{"compound": "reaction Rh(MeCp)(chd)* → Rh(cyclo[C(CH2)CHCHCHCH])(chd)* + H* on Rh(111)", "system": "chd: 1,3-cyclohexadiene", "method": "rev-vdW-DF2", "C-H separation at the saddle point for the dissociating bond [Å]": 1.43, "ν‡ (magnitude of the imaginary frequency, fixed slab) [cm-1]": 825, "q_Bader(ads) at the TS [e]": 0.16, "ZPE difference between transition state and initial state [eV]": -0.13}
{"compound": "elementary step CCH2OH* + * → CCHOH* + H* on Ru(0001)", "method": "rev-vdW-DF2", "C-H separation at the saddle point for the dissociating bond [Å]": 1.51, "ν‡ (magnitude of the imaginary frequency, fixed slab) [cm-1]": 657, "q_Bader(ads) at the TS [e]": -0.46, "ZPE difference between transition state and initial state [eV]": -0.14}